| Crystal | Symmetry | Case | Theory | Remark | Result |
|---|---|---|---|---|---|
| H interstitial in amorphous Sn-Zn-O (Sn:Zn = 1:1) | - | q = +1, H attached to an O that binds Sn at 2.08 Å and 2.09 Å, with the second-nearest O 1.45 Å from H | r²SCAN | a learned potential made the glass; this method's wavenumbers just missed their lab check | harmonic O-H stretching frequency 2304 cm-1; oxygen–hydrogen bond length 1.038 Å; net charge on H by Bader partitioning 0.63 e |
| a-InGaZnO (In:Ga:Zn = 2:3:1) | - | O atom (bonded to 1 In, 1 Ga and 1 Zn; 3.89 Å from the defect) at interstitial H (charge +1; as a hydroxyl; nearest metals Zn at 2.3 Å, Ga at 2.6 Å, In at 2.6 Å, In at 2.7 Å and Ga at 2.9 Å) | LAK on r²SCAN geometries | such values missed their lab check; a learned potential made the glass | nuclear quadrupole coupling constant C_Q of ¹⁷O 4.38 MHz |
| the reaction CH3OH* → CH3* + OH* on Rh(111) precovered with 1.3 acac per nm² | - | 1.57 nm² cell, acac: acetylacetonate | rev-vdW-DF2 | this method missed its lab check on clean surfaces' barriers | E<sub>a</sub> from the adsorbed reactant 1.93 eV; reverse reaction barrier with respect to separately adsorbed products 2.04 eV; E<sub>TS</sub> − E(gas-phase reactant) 1.10 eV |
| hydroxylated wurtzite ZnO(10-10) with 3.0 terminal OH, 3.0 bridging OH and 3.0 H<sub>2</sub>O per nm² | - | surface O atom (bonded to H and Zn, and to Al of the adsorbate; accepting an H bond from O; 0.1 Å above the adsorbate-free surface's top heavy atom) beside the adsorbed product of the step O-H* + AlMe3 → O-AlMe2* + CH4, adsorbate coverage of 0.75 per nm² | PBEsol ΔSCF on r²SCAN+rVV10 geometries | its lab check passed, but had no case like this; the product may have lower forms | O 1s binding energy (referenced to the vacuum level of the adsorbate-free surface, calibrated to one measured line) 537.08 eV; O 1s binding energy shift relative to the substrate peak 2.03 eV |
| the reactant complex of the gas-phase protolysis WOCl4 + CH3CH(CH3)OH → WO(CH3CH(CH3)O)Cl3 + HCl | - | singlet | ωB97X-D3(BJ) | - | entropy with respect to the infinitely separated reactants (298 K, 1 bar) -161.6 J/(mol K); net charge of the first reactant fragment from Hirshfeld population analysis -0.19 e |
| hydroxylated (-111) surface of monoclinic ZrO<sub>2</sub> with 4.5 bridging OH groups per nm² | - | surface Zr atom (bonded to 6 O, and to N of the adsorbate; 1.6 Å below the adsorbate-free surface's top heavy atom) beside intact adsorbed imidazole, adsorbate coverage of 0.75 per nm² | r²SCAN ΔSCF on r²SCAN+rVV10 geometries | its lab check passed, but had no case like this; less sure for a transition metal in a compound | Zr 3d5/2 binding energy shift relative to the substrate peak -0.27 eV; initial-state contribution to the Zr 3d5/2 core-level shift relative to the substrate peak -0.37 eV; relaxation contribution to the Zr 3d5/2 chemical shift with respect to the substrate peak 0.10 eV |
| amorphous In-Ga-Zn oxide (In:Ga:Zn = 1:2:1) | - | O atom (neighbours Ga at 1.89 Å (which has 4 O), Ga at 1.90 Å (4 O), Ga at 1.96 Å (3 O); 2.48 Å from the defect) at an O vacancy holding one H (charge 0; as H on metal; the missing O was bonded to 1 In, 1 Ga and 1 Zn; nearest metals Ga at 1.8 Å, Zn at 2.2 Å, In at 2.5 Å, Zn at 3.2 Å and Ga at 3.2 Å) | LAK on r²SCAN geometries | not checked against measurements; a learned potential made the glass; this form is never the stable one in HSE06 | A<sub>iso</sub>(¹⁷O) -113 MHz; ¹⁷O HFC tensor principal value of least magnitude -101 MHz; ¹⁷O HFC tensor principal value of intermediate magnitude -101 MHz; ¹⁷O HFC tensor principal value of greatest magnitude -136 MHz |
| one H atom on free-standing monolayer h-BN with a four-atom hole (one N and its three neighbours) whose 6 rim atoms each carry one H | - | - | RPBE-D3(0) on r²SCAN+rVV10 geometries | barely checked against measurements | adsorption energy at the most favorable site (isolated-atom reference, positive if exothermic) 0.06 eV; energy relative to ½ H<sub>2</sub>, at its deepest site 2.23 eV; relative stability vs an adatom on the pristine sheet at the deepest site (negative = more stable) -0.01 eV |
| gaseous SiH2(OSiMe3) | - | name: dihydrido(trimethylsiloxo)silicon | G0W0@ωB97X-D3(BJ)//ωB97X-D3(BJ) | not checked against measurements | binding energy of the occupied level numbered 13 from the HOMO, degenerate sets counted once 14.9 eV; binding energy of the occupied level numbered 14 from the HOMO, degenerate sets counted once 15.6 eV; binding energy of the occupied level numbered 15 from the HOMO, degenerate sets counted once 16.0 eV; binding energy of the occupied level numbered 16 from the HOMO, degenerate sets counted once 18.5 eV; binding energy of the occupied level numbered 17 from the HOMO, degenerate sets counted once 22.3 eV; binding energy of the occupied level numbered 18 from the HOMO, degenerate sets counted once 23.1 eV |
| reaction NiCl2* + Al* → AlCl* + NiCl* on Al/Ni-terminated NiAl(110) precovered with 12.8 Al per nm² | - | surface cell area 0.94 nm² | optB88-vdW//rev-vdW-DF2 | the same calculation in rev-vdW-DF2 missed its lab check on clean surfaces' barriers; it may split as it lands; the surface itself rearranges; the barrier may be too low, as DFT didn't follow the whole path; a lower minimum lies just before the saddle; DFT didn't follow the whole path; the top lies below the separated reactants or products | transition-state energy relative to the separately adsorbed reactants -0.11 eV |
| H-covered GaN(000-1) | - | neutral Y atom on Ga's site, H on three top atoms in four, 1.05 nm² cell | HSE06-D3(BJ)//r²SCAN+rVV10 | r2SCAN+rVV10 missed its lab check | segregation energy from the sixth atomic layer to the second atomic layer, negative if favourable -0.14 eV |
| Cl in place of Si at the coincidence heterointerface of tetragonal MoSi<sub>2</sub>(110) and pure Ru(0001) | - | solute on the most compressed Si position, 1 solute per 1.24 nm² of interface area, 7:19 surface unit-cell matching, 4.2° relative rotation, Ru strains 1.6% and 1.3% | r²SCAN | not checked against measurements; an idealized interface, with no sites tried inside the Ru | segregation energy relative to a substitutional site in bulk MoSi<sub>2</sub> (negative = favorable segregation) -0.37 eV |
| supported Mg_3 cluster on bare m-HfO<sub>2</sub>(-111) | - | lowest total energy among the structures sampled, no cluster-surface reaction | GGA-PBEsol | the same calculation in r2SCAN+rVV10 missed its lab check | per-atom energy with the bulk metal as zero 0.59 eV; cohesive energy per atom of the adsorbed cluster, including its bonding to the surface, vs. free atoms (positive = bound) 1.12 eV |
| HfO<sub>4</sub>Si | I4<sub>1</sub>/amd, #141 | Al–vacancy complex (Al<sub>Si</sub>–V<sub>O</sub>), charge 0, spin 1/2, about Cs symmetry, nucleus: Hf with 7 O at 2.06 to 2.21 Å, 3.05 Å from the atom with the most spin | PBEsol on HSE06 geometries | the isotropic part lacks core polarization | ¹⁷⁷Hf Fermi contact hyperfine interaction 14.6 MHz; dipolar ¹⁷⁷Hf hyperfine coupling constant T (A∥ = a<sub>iso</sub> + 2T) 5.01 MHz |
| F_O in amorphous In-Zn oxide (In:Zn = 1:1) | - | at an O site with original bond lengths of 1.92, 1.96 and 2.04 Å (Zn–O) and 2.21 Å (In–O) | HISS | a learned potential made the glass; not checked against measurements; one site in one model; includes a lasting rearrangement of the glass | Fermi level, counted upwards from the conduction band minimum, at which the ion takes two electrons and parts into a neutral O vacancy and a distant ion (charge +1) 0.74 eV |
| adsorbed B on Si-terminated tetragonal WSi<sub>2</sub>(112) | - | 1.2 × 10¹⁴ B atoms/cm², lowest-energy position | r²SCAN+rVV10 on rescaled rev-vdW-DF2 geometries | the same calculation in rev-vdW-DF2 missed its lab check on pure metals; metastable, as a structure with a displaced host atom lies lower | binding energy of B to the surface with respect to gaseous BH<sub>3</sub> minus 3/2 H<sub>2</sub> (negative when exothermic) 0.25 eV |